a-In-Zn-O (cation ratio In:Zn = 5:1), O atom (bonded to 2 In and 1 Zn at 1.92 to 2.07 Å), defect-free, quenched sample 4
functional: LAK on r2SCAN geometries
remark: such values missed their lab check; a learned potential made the glass
¹⁷O C_Q: 4.56 MHz